{"formula": "CH3 adsorbed on fluorinated α-Al2O3(0001), with 15.3 bridging F per nm²", "case": "coverage 0.73 per nm², intact", "xc": "r2SCAN+rVV10", "min. nonbonded d(C···Al), C in adsorbate, Al in surface [Å]": 3.63, "largest adsorption-induced change in C-H bond length [Å]": 0.001}